First-principles data

| compound | symmetry | functional | density of states N(E) averaged over approximately EF ± 0.2 eV [states/eV per atom] |
|---|---|---|---|
| tetragonal Mg3AuAg2 | P4/mmm, no. 123 | r2SCAN-L | 0.296 |